Computed values

Within optB86b-vdW on r2SCAN geometries, vacancy-mediated W diffusion in Ti<sub>2</sub>AlC (P6<sub>3</sub>/mmc) (starting from W on Al's site and a vacancy of Al, whose lowest pair has W moved to Ti's site) (remark: not checked against measurements; activation energies built on it missed their lab check) is found to have an E<sub>m</sub> in the (001) plane of 1.20 eV and a peak energy of the highest impurity–vacancy exchange step, measured from the most strongly bound impurity–vacancy pair of 1.15 eV.

the second intermediate in the F⁻-mediated aqueous cleavage of the Si-Ge bond of the SiGe model cluster Si(GeH<sub>3</sub>)(OH)<sub>2</sub>-GeH<sub>3</sub> (6 further explicit waters, etchant at 1 mol/L, associative path; at this point: with the bond broken and a new group on the center) was studied in B3LYP-D4/C-PCM, where its distance between the central Si and the leaving Ge equals 4.238 Å, its interatomic distance between Si and F in the new bond equals 1.627 Å and its angle between the newly formed bond and the leaving-group bond equals 147 °.

The band of the Si-N stretch of NH2 bonded to Si (3 modes per cell) at the reacting site before the step N-H* + Hf(OMe)4 → N-Hf(OMe)3* + MeOH on β-Si<sub>3</sub>N<sub>4</sub>(0001) with surface densities of 6.0 nm⁻² for NH<sub>2</sub> and 6.0 nm⁻² for NH (1.5 nm² cell) was studied in GGA-PBEsol (remark: not checked against measurements; rough, from few k-points), where its sum of the two in-plane components of the infrared intensity per cell equals 240 km/mol.

Within r2SCAN with a full core hole, an O atom (neighbours In at 2.06 Å (which has 5 O), In at 2.10 Å (5 O), In at 2.17 Å (5 O); 2.54 Å from the defect) at an O vacancy (charge 0; the missing O was bonded to 3 In and 1 Ga; nearest metals Ga at 1.5 Å, In at 2.2 Å, In at 2.2 Å, In at 2.8 Å and In at 3.6 Å) in amorphous In-Ga-Zn oxide (In:Ga:Zn = 10:1:1) (1 eV broadening, energy scale calibrated to ZnO's measured peak) (remark: not checked against measurements; a learned potential made the glass; the structure isn't a minimum in HSE06; includes a lasting rearrangement of the glass) is found to have an oxygen K-edge photoabsorption cross section at peak 1 of 3 of 0.81 Mb, an O K-edge XANES peak height (absolute cross section, 2nd of 3 peaks) of 0.71 Mb and a maximum cross-section of the 3rd of 3 peaks in the O K-edge absorption spectrum of 0.62 Mb.

Within r2SCAN on HSE06 geometries, a Li–Mg defect pair (Li<sub>Zn</sub>–Mg<sub>Zn</sub>) in InGaZnO<sub>4</sub> (P2/m) (Ga and Zn ordered in rows, charge 0, spin 1/2, about C1 symmetry, nucleus: Mg with 5 O at 1.97 to 2.17 Å, part of the defect, 4.1 Å from the atom with the most spin) is found to have a ²⁵Mg quadrupolar coupling constant C<sub>Q</sub> of -2.54 MHz and an integrated spin magnetization in the atom's Voronoi volume of 0.000 electrons.

Within ωB97M-V//ωB97X-D3(BJ), the gas-phase dissociative electron attachment e⁻ + Ta(CH2SiMe3)Cl4 → Ta(CH2SiMe3)Cl3⁻ + Cl (remark: not checked against measurements; a ground state's spin is unsure) is found to have a thermochemical onset at 0 K of 2.32 eV.

A C–Ti defect pair (C<sub>O</sub>–Ti<sub>Hf</sub>) in monoclinic HfO<sub>2</sub> (P2<sub>1</sub>/c) (charge -1, spin 1/2, on the O site with 4 Hf at a mean 2.20 Å, about C1 symmetry, nucleus: O with 1 Ti at 2.02 Å and 2 Hf at 2.04 to 2.10 Å, 2.73 Å from the atom with the most spin) was studied in HSE06 (remark: this charge is never the stable one), where its oxygen-17 hyperfine interaction tensor eigenvalue closest to zero equals -4.12 MHz, its ¹⁷O A-tensor eigenvalue of intermediate magnitude equals -4.61 MHz, its largest-magnitude principal value of the ¹⁷O hyperfine tensor equals -11.4 MHz and its core contribution to the ¹⁷O Fermi contact term equals 1.62 MHz.

An O atom (of a hydroxyl; neighbours In at 2.11 Å (which has 6 O), In at 2.25 Å (5 O), In at 2.26 Å (6 O); H at 0.982 Å; 0.98 Å from the defect) at interstitial H (charge -1; as a hydroxyl; nearest metals Zn at 2.2 Å, In at 2.3 Å, In at 2.6 Å, In at 2.8 Å and In at 3.4 Å) in a-In-Zn-O (cation ratio In:Zn = 5:1) was studied in HSE06 on r2SCAN geometries (remark: such values missed their lab check; a learned potential made the glass; it may ionize in a larger cell; metals trap two of the electrons, and in HSE06 such forms are almost never as stable as charge +1), where its C_Q (e²qQ/h) of ¹⁷O equals -5.04 MHz and its η<sub>Q</sub> equals 0.58.

A C atom (bonded to N and 3 C) of intact adsorbed Ta(NtBu)(NEt2)3 on Ru(0001) (clean surface) (coverage 0.63 per nm²) was studied in r2SCAN ΔSCF on r2SCAN+rVV10 geometries (remark: not checked against measurements), where its core-level C 1s binding-energy shift (relative to C bonded to N and 3 C in gaseous Ta(NtBu)(NEt2)3, after adding the adsorbate-free surface's work function) equals 0.28 eV, its initial-state part of the C 1s shift (relative to C bonded to N and 3 C in gaseous Ta(NtBu)(NEt2)3, after adding the adsorbate-free surface's work function) equals 2.16 eV and its final-state (screening) part of the C 1s shift (relative to C bonded to N and 3 C in gaseous Ta(NtBu)(NEt2)3, after adding the adsorbate-free surface's work function) equals -1.88 eV.

Within r2SCAN+rVV10//rev-vdW-DF2, solid Cr(C16H22Si2) (C16H22Si2 has SMILES C[Si](C)(c1ccccc1)[Si](C)(C)c1ccccc1) (molecular crystal, space group Pnma, 4 formula units per primitive cell) (remark: the same calculation in rev-vdW-DF2 missed its lab check on differences between like compounds; melting and decomposition are ignored; a very soft mode may overstate the entropy and pressure) is found to have a vapour pressure at 25 °C expressed as log₁₀(p/Pa) of -4.7, a vapour pressure at 100 °C expressed as log₁₀(p/Pa) of -0.4, a vapour pressure at 150 °C expressed as log₁₀(p/Pa) of 1.6, a vapour pressure at 200 °C expressed as log₁₀(p/Pa) of 3.2 and a temperature for a sublimation pressure of 1 Torr of 438 K.

Ga on Ti's site in rhombohedral BaTiO3 (R3m) was studied in DD-RSH-CAM (remark: this method missed its lab check), where its charge-state transition level (+1/-1) referenced to the VBM equals 1.45 eV and its charge-state transition level (+1/-1) under the CBM equals 3.74 eV.

an Ni atom inserted into amorphous MgAl<sub>2</sub>O<sub>4</sub> (charge -1, mean over cells' lowest sites) was studied in r²SCAN (remark: a learned potential made the glass), where its Bader charge of Ni equals -0.60 e and its N↑ − N↓ equals 1 μB.

The band of the rock of CH3 bonded to C (mixed with the C-C stretch of CH2 bonded to C and Si; wag of CH2 bonded to C and Si; one mode per cell) at the reacting site after the step O-H* + Si(nPr)Cl3 → O-Si(nPr)Cl2* + HCl on SiO<sub>2</sub> (amorphous, surface OH: 4.1 nm⁻²) (1.5 nm² cell) was studied in GGA-PBEsol (remark: not checked against measurements; one small patch, and a learned potential made the glass; the product may have lower forms; rough, from few k-points), where its sum of the two in-plane components of the infrared intensity per cell equals 33 km/mol.

An Al–vacancy defect pair (Al<sub>Si</sub>–V<sub>C</sub>) in 3C-SiC (3C polytype, charge 0, spin 1/2, about Cs symmetry, nucleus: Al with 3 C at 1.96 to 1.97 Å, part of the defect, 3.1 Å from the atom with the most spin) was studied in DD-PBE0 on HSE06 geometries (remark: the isotropic part lacks core polarization), where its ²⁷Al isotropic hyperfine coupling constant equals -11.0 MHz and its ²⁷Al anisotropic hyperfine constant b (A∥ = a + 2b) equals 1.11 MHz.

A Ta atom (in Cl4Ta; bonded to 4 Cl, and to Ta of the surface) of the adsorbed product of the step TaCl5 → TaCl4* + Cl* on Ta(110) (clean surface) (coverage 0.81 per nm²) was studied in RPBE ΔSCF on r2SCAN+rVV10 geometries (remark: its lab check passed, but had no case like this; the product may have lower forms; less sure for a transition metal in a compound), where its Ta 4f7/2 core-level binding energy (CLBE, Fermi-level reference, aligned to one measured peak) equals 23.06 eV and its Ta 4f7/2 binding energy shift relative to the substrate peak equals 1.50 eV.

SiH<sub>3</sub>CH<sub>3</sub>* dissociation into SiH<sub>2</sub>CH<sub>3</sub>* and H* on Si-terminated Mo<sub>3</sub>Si(110) with 11.1 preadsorbed C atoms per nm² (1.35 nm² cell) was studied in harmonic transition-state theory on RPBE//rev-vdW-DF2 (remark: the layer has a lower arrangement that the search missed; the surface itself rearranges; counts from the reactant's rearranged layer; may include a further rebuilding of the surface; any barrier to entering the layer is left out), where its log10 of the reactive sticking probability at 300 °C, assuming no blocking by the layer equals -10.3.

A Ga–Si defect pair (Ga<sub>As</sub>–Si<sub>As</sub>) in zinc-blende GaAs (charge 0, spin 1/2, about C1 symmetry, nucleus: As with 4 Ga at 2.45 to 2.47 Å, 4.04 Å from the atom with the most spin) was studied in r2SCAN on HSE06 geometries (remark: sensitive to the k-mesh; the isotropic part lacks core polarization; in a test radical the isotropic part was over 25% off the all-electron value), where its isotropic hyperfine coupling to arsenic-75 equals 39.1 MHz and its b(⁷⁵As) (anisotropic hf term, A∥ = a + 2b) equals 22.9 MHz.

Within DD-PBE0 on HSE06 geometries, a N–Na defect pair (N<sub>O</sub>–Na<sub>Mg</sub>) in rock-salt MgO (charge 0, spin 1, about C2v symmetry, nucleus: Na with 5 O at 2.15 to 2.22 Å and 1 N at 2.24 Å, part of the defect, 2.24 Å from the atom with the most spin) is found to have an e²qQ/h for ²³Na of 2.55 MHz and an integrated spin magnetization in the atom's Voronoi volume of 0.023 electrons.

Within r²SCAN, a Ta interstitial defect (Ta<sub>i</sub>) in corundum (Al<sub>2</sub>O<sub>3</sub>) (net spin 2 μB at charge -1 and 1 μB at charge -2, in a metastable form at charge -1) (remark: one charge is never the lowest (negative U); this method missed its lab check) is found to have a charge-state transition level (-1/-2) referenced to the VBM of 5.27 eV and a charge-state transition level (-1/-2) under the CBM of 1.88 eV.

A Zn–vacancy defect pair (Zn<sub>Al</sub>–V<sub>N</sub>) in wurtzite AlN (P6<sub>3</sub>mc) (charge +2, atom: Zn with 3 N at 1.93 to 1.94 Å, part of the defect) was studied in r²SCAN, where its QTAIM atomic charge of Zn in the ground state equals 0.97 e.

Within GGA-PBEsol, Ca-Hf co-doped wurtzite AlN with 8.33% Ca and 8.33% Hf on the cation sites ((0001) film at +3% biaxial strain, one quasi-random Al40Ca4Hf4N48 cell, uniform polarization reversal through the layered hexagonal structure) (remark: not checked against measurements) is found to have a switching barrier E<sub>b</sub> of 143.4 meV per formula unit, a ΔE(reversed − initial), same dopant site occupancy of 9.4 meV per formula unit and a ½ΔP on switching, c-axis component of 103.4 μC cm⁻².

A W substitutional on Ga (W<sub>Ga</sub>) in α-Ga<sub>2</sub>O<sub>3</sub> (R-3c) (charge +3, no free-carrier scattering, averaged over directions) was studied in PBEsol (partly with r2SCAN force constants) + T-matrix and Boltzmann transport (remark: the same calculation in r2SCAN missed its lab check on dopants that give free carriers; the defect's scattering is probably a little low), where its defect concentration for a 10% reduction in lattice thermal conductivity at 300 K equals 2.7e+19 cm^-3 and its defect concentration for a 50% reduction in lattice thermal conductivity at 300 K equals 4.9e+20 cm^-3.

ZrI<sub>3</sub>/D0_23-ZrAl<sub>3</sub>(110) (Al-terminated) was studied in rev-vdW-DF2 (remark: this method missed its lab check on binding energies), where its harmonic Gibbs free energy of adsorption at 10 Pa and 200 °C equals -2.03 eV, its harmonic Gibbs free energy of adsorption at 10 Pa and 300 °C equals -1.75 eV and its harmonic Gibbs free energy of adsorption at 10 Pa and 400 °C equals -1.48 eV.

N trapped at a vacancy of Si in WSi2 (I4/mmm) (N next to 1 Si and 4 W) was studied in r2SCAN+rVV10 on rescaled r2SCAN geometries (remark: not checked against measurements), where its ZPE-uncorrected E<sub>bind</sub>(N_i–vacancy) with attraction taken as positive equals 1.87 eV and its energy released when the vacancy captures an interstitial N atom (positive if exothermic, with r²SCAN zero-point correction) equals 1.91 eV.